Within GGA-PBE, Ge5C3 (#215) is found to have an enthalpy of formation of 0.6 eV/atom. Fe3Co6GeSi2 (P-3m1) was studied in AM05 (remark: doubtful: it includes the strain energy of another functional's geometry), where its enthalpy of formation equals -0.3 eV/atom. Within GGA-PBE, Fe3Mn2Ni7 (Pmmm) is found to have an enthalpy of formation of 0.0 eV/atom. Within PW91, LaAlO3 (P3m1) (remark: doubtful: it includes the strain energy of another functional's geometry) is found to have an enthalpy of formation of -2.8 eV/atom. As measured, La2Al2O6 (R-3c) has a formation enthalpy of -3588 kJ/mol, or -3.7185 eV/atom (298 K).